First-principles data

compound & symmetry & case & theory & remark & result \\
\hline
ScWB₄(041) slab & Pbam, no. 55 & - & DFT-r2SCAN & - & work function 4.5 eV \\
Mn₃Al₆C₂ & I4/mmm, no. 139 & - & DFT-r2SCAN & - & density 4.23 g/cm³; cohesive energy 4.36 eV/atom; states at Fermi level 0.377 per eV per atom \\
AlSb & Pm-3n & (110) surface & DFT-r2SCAN & - & surface energy 0.4 J/m² \\
Ti₂NbTe₆ & P3̄1m, no. 162 & - & rev-vdW-DF2 & - & volume 26 Å³ per atom \\
Zr₆NbN₈ & Fm3̄m, no. 225 & - & DFT-PBEsol & - & calculated band gap 0.0 eV \\
Li3SrTa4O12 & Im-3 & - & r2SCAN+rVV10 & - & energy of formation -3.0 eV per atom \\
YB₄ & P4/mbm, no. 127 & - & r2SCAN, for the best-conducting or the mean polarisation & - & energy of the lowest plasmon for the best-conducting or the mean polarisation 2.28 eV \\
DyGaO₃ & R3m, no. 160 & - & DFT-r2SCAN & 4f moments left out & net moment 0.0 μB per atom \\